Simulation summary

## Si in Fd-3m, interstitial Mn at the 90° Shockley partial, Burgers vector 1/6⟨112⟩, line along ⟨110⟩, glide plane (111), core structure: glide set, with the double-period reconstruction, one defect per 15.4 Å of line
HSE06 on r2SCAN geometries results
remark: the same calculation in r2SCAN missed its lab check
binding energy to the dislocation in charge state +1 (positive = attractive): 0.40 eV
binding energy to the dislocation in charge state +2 (positive = attractive): 0.43 eV
binding energy to the dislocation in charge state 0 (positive = attractive): 0.39 eV

## hydroxylated m-ZrO2(-111) (2.3 terminal OH, 2.3 bridging OH, 2.3 H2O per nm²), etch step HF(g) → F (on 1 Zr) + H (on 1 O) (HF splitting its H-F bond, starting over Zr and O), 1.33 nm² cell
rev-vdW-DF2//r2SCAN+rVV10 results
remark: not checked against measurements
ΔE_ads prior to reaction (< 0 when bound): -0.72 eV
relative energy of the product (separated reactants = 0): -1.38 eV
energy of the same dissociation from the separated reactants to its lowest product found, which may be bonded otherwise than in the equation: -1.44 eV

## H2O(ads) on O-precovered Ir(211) with an O areal density of 9.1 × 10^14 cm⁻², 1.09 nm² cell
rev-vdW-DF2 results
remark: this method missed its lab check on clean surfaces; the layer has a lower arrangement that the search missed; the search may have missed a lower arrangement of the layer
adsorption energy E_ads (negative = bound): -1.00 eV
change in adsorbate binding energy from the clean surface (positive = weakened, negative = strengthened): -0.27 eV

## MgZnO2 (Pmc21) with Ge on 12.5% of the Mg sites (2.6×10²¹ cm⁻³), ordered alloy, periodic array of neutral dopants, at the undoped r2SCAN lattice, no spin-orbit coupling
TASK on r2SCAN geometries results
remark: not checked against measurements; the host is distorted throughout the cell; the valence band edge is ill-defined
calculated centroid of the lowest in-gap impurity band above the VBM: 0.13 eV
calculated bottom of the lowest-lying impurity band within the bandgap, relative to the VBM: 0.00 eV
calculated upper edge of the lowest in-gap impurity band above the VBM: 0.29 eV
percent occupancy of the lowest impurity band in the forbidden gap: 100 %
share on Ge of the lowest impurity band in the gap: 0.0 %
Ge neighbor projection of the lowest in-gap impurity band: 23 %

## reaction MoBr4(g) + SiH2Cl2(g) → Mo(SiHCl2)Br3(g) + HBr(g)
transition-state theory with Eckart tunneling on PBE0-D3(BJ)//ωB97X-D3(BJ) (ωB97X-V for some structures) results
remark: not checked against measurements
log10 k at 100 °C (high-pressure limit, k in cm³ molecule⁻¹ s⁻¹): -29.7
log10 k at 200 °C (high-pressure limit, k in cm³ molecule⁻¹ s⁻¹): -26.4
log10 k at 300 °C (high-pressure limit, k in cm³ molecule⁻¹ s⁻¹): -24.2
log10 k at 400 °C (high-pressure limit, k in cm³ molecule⁻¹ s⁻¹): -22.6

## reactant complex of the gas-phase protolysis ScCp2Cl + CH3OH → Sc(CH3O)CpCl + CpH, singlet
ωB97X-D3(BJ) results
hydrogen–carbon distance for the bond that the reaction forms: 3.28 Å
H-C Mayer bond order (bond formed by the reaction): 0.00

## amorphous In-Zn-O with In:Zn = 5:1, O atom (bonded to 4 In; 2.88 Å from the defect) at an O vacancy holding one H (charge +1; as H on metal; the missing O was bonded to 4 In; nearest metals In at 2.0 Å, In at 2.4 Å, In at 2.5 Å, In at 2.7 Å and Zn at 3.1 Å)
LAK on r2SCAN geometries results
remark: such values missed their lab check; a learned potential made the glass; the sign means little, as η is near 1
oxygen-17 quadrupolar coupling C_Q: 2.54 MHz

## SiO2-on-silicon system with (111) substrate orientation, interstitial H (charge -1; 8.5 Å into the Si from the interface; nearest its centre are H at 0.0 Å, Si at 1.7 Å and Si at 2.4 Å) in a stack
PBEsol on HSE06 geometries results
remark: atoms' shifts narrowly missed their lab check; one small model of the interface
defect-induced initial-state Si 2p CLS of a single atom at 4.2 Å from the centre of the defect: -0.58 eV
defect-induced Si 2p XPS binding energy shift in the initial-state approximation, averaged over 5 atoms located 4.4 Å from the center of the defect: -0.28 eV

## the reaction CH3CH(CH3)OH* → CH3CH(CH3)O* + H* on Mo(110) precovered with 1.7 C6H6 per nm², 1.75 nm² cell
harmonic transition-state theory on RPBE//rev-vdW-DF2 results
remark: may be too fast, as any rise to the separated fragments isn't counted; the reactant is unbound in this method, so this means little
log₁₀ of the forward rate constant kf (s⁻¹) at 200 °C: 11.2
log₁₀ of the forward rate constant kf (s⁻¹) at 300 °C: 11.5
log₁₀ of the forward rate constant kf (s⁻¹) at 400 °C: 11.8

## gas-phase ligand exchange Rh(hfac)(CO)2 + SiH(CH3)3 → RhH(CO)2 + Si(CH3)3(OC(CF3)(CHC(CF3)(O))), hfac: hexafluoroacetylacetonate
ωB97M-V//ωB97X-D3(BJ) results
remark: not checked against measurements
ΔH_rxn at 298 K: 78.1 kJ/mol
molar Gibbs energy change on reaction at 100 °C and a pressure of 1 bar: 62.1 kJ/mol
molar Gibbs energy change on reaction at 200 °C and a pressure of 1 bar: 58.1 kJ/mol
molar Gibbs energy change on reaction at 300 °C and a pressure of 1 bar: 54.0 kJ/mol
molar Gibbs energy change on reaction at 400 °C and a pressure of 1 bar: 50.0 kJ/mol

## β-Si3N4, Hf–P complex (Hf_Si–P_Si), charge 0, spin 1/2, about C1 symmetry, nucleus: Si with 4 N at 1.73 to 1.74 Å, 4.61 Å from the atom with the most spin
DD-PBE0 on HSE06 geometries results
remark: this charge is never the stable one
net spin within the atom's Voronoi cell: 0.020 electrons

## 2H-WSe2, N–vacancy complex (N_Se–Va_Se), 2H polytype, at the measured lattice, charge -1, C1 symmetry, local vibrational mode: the highest of 4
HSE06 results
remark: the ground state's spin is unsure
harmonic frequency: 613 cm^-1

## a-InGaZnO4 with 6.9 surface OH sites per nm², band of the antisymmetric C-H stretch of CH3 bonded to Si (6 modes per cell) at the reacting site after the step O-H* + SiMe3(NMe2) → O-SiMe3* + HNMe2, 1.2 nm² cell
rev-vdW-DF2 results
remark: one small patch, and a learned potential made the glass; the product may have lower forms
bond length averaged over the stretching bonds: 1.104 Å

## InF3(01-12) surface, ligand transfer F* + BCl3 → Cl* + BFCl2, which hands Cl to a top In atom (originally bonded to 6 F; already with 2 Cl in place of as many F), 1.17 nm² cell
r2SCAN+rVV10 results
remark: not checked against measurements
ΔE_ads before reaction (negative if bound): -1.55 eV

## monolayer HfSSe on monolayer HfS2, S-Hf-Se from the bottom, in the stacking halfway between AbC AbC and AbC BcA, sites lettered from the bottom, anions in capitals, strained to a common lattice
r2SCAN+rVV10 results
remark: not checked against measurements
E_rel (reference: AbC AbC stacking): 22.77 meV per unit cell
perpendicular distance between facing atomic planes of neighbouring layers: 3.173 Å
potential step ΔV (upper minus lower vacuum): -35.1 mV

## La on W's site in amorphous W64B20N16, mean over sites
r2SCAN results
remark: not checked against measurements; a learned potential made the glass
site-substitution energy against elemental bulk La and W: 1.71 eV

## reaction Al(C2H5)3* → Al(C2H5)2* + C2H5* on Al-terminated γ-TiAl(110) precovered with 17.5 F per nm², 1.37 nm² cell
r2SCAN+rVV10//rev-vdW-DF2 results
remark: the same calculation in rev-vdW-DF2 missed its lab check on clean surfaces' barriers; the layer has a lower arrangement that the search missed; the barrier may be too high, as the path starts above the reactants' lowest state; the surface itself rearranges; the search may have missed a lower arrangement of the layer; may include a further rebuilding of the surface; the slab's lower magnetic state isn't used; it binds differently on the clean surface
transition-state destabilization relative to the clean surface, both energies referenced to the gas (positive = less stable): 0.88 eV

## ordered Mg0.75Cd0.25Te in P-43m, no. 215, Ba at the Cd position (Ba_Cd), an ordered alloy
DD-RSH-CAM results
remark: this charge state isn't settled
distance between Ba and its nearest neighbor Te in the +2 charge state: 3.34 Å
distance of the Ba atom from the lattice site, charge +2: 0.88 Å
distance between Ba and its nearest neighbor Te in the +1 charge state: 3.27 Å
distance of the Ba atom from the lattice site, charge +1: 0.79 Å
distance between Ba and its nearest neighbor Te in the 0 charge state: 3.25 Å
distance of the Ba atom from the lattice site, charge 0: 0.05 Å

## bare tetragonal W2N(001), of the β-Mo2N type, ordered monolayer of the phosphonic acid C6H7O3P (R-PO(OH)2 → RPO3H* + ½ H2, R = phenyl), 3.64 molecules per nm², 2 per cell
rev-vdW-DF2 results
remark: this kind of calculation missed its lab check
monolayer thickness d between the uppermost atoms of the uncoated substrate and of the molecules, neglecting H: 6.7 Å

## Ti dissolved interstitially in low-k organosilicate glass (SiCOH) with two CH3 groups for every three Si, Fermi level at mid-gap
PBEsol on r2SCAN geometries results
remark: not checked against measurements; the glass is a bond-switching model; a higher charge may be more stable
q of the most stable charge state: 1 e

## Ge(111) with a monolayer of H (one on each outermost Ge atom), etch step (*Ge)GeCl3 + HCl(g) → *GeH + GeCl4(g) (HCl breaking the last Ge-Ge back bond), 1.25 nm² cell
HSE06-D3(BJ)//r2SCAN+rVV10 results
remark: not checked against measurements
ΔE_ads prior to reaction (< 0 when bound): -0.27 eV
reaction energy from separated reactants to separated products: 0.66 eV
ΔE (separated reactants → adsorbed products): 0.34 eV
energy required to desorb the volatile reaction product: 0.32 eV

## splitting of the Ge–N bond of GeF3-NH2 (a molecular model of the oxidised surface of germanium nitride) on reaction with HF in water, 3 further explicit waters, etchant at 1 mol/L, associative path
PBE0-D3(BJ)/SMD//B3LYP-D4 results
remark: this method missed its lab check
overall free-energy barrier ΔG‡ (25 °C, largest climb from the reactants or any earlier minimum): 90.4 kJ/mol
common logarithm of the transition-state theory (TST) rate per bond per second in 1 molar etchant at 25 °C: -3.0

## Hf in P63/mmc, no. 194, cleavage along the (10-11) plane, cut between atomic planes 2.02 Å apart
r2SCAN results
remark: r2SCAN probably overstates the clean faces' magnetism
rigid decohesion energy at an opening of 0.15 Å: 0.075 J/m²
rigid decohesion energy at an opening of 0.3 Å: 0.264 J/m²
rigid decohesion energy at an opening of 0.45 Å: 0.517 J/m²
rigid decohesion energy at an opening of 0.6 Å: 0.790 J/m²
rigid decohesion energy at an opening of 0.8 Å: 1.148 J/m²
rigid decohesion energy at an opening of 1.05 Å: 1.599 J/m²

## reaction NiCp2(g) + 5 AlH3(N(CH3)3)(g) → NiAl3(s) + 2 AlCp(g) + 5 N(CH3)3(g) + 15/2 H2(g)
r2SCAN+rVV10//rev-vdW-DF2 results
remark: this method missed its lab check, putting depositions too far uphill
electronic energy change of the reaction, ΔE: -0.04 eV
Gibbs reaction energy at 200 °C, all gases at 1 bar each: -5.28 eV
Gibbs reaction energy at 300 °C, all gases at 1 bar each: -6.29 eV
Gibbs reaction energy at 400 °C, all gases at 1 bar each: -7.31 eV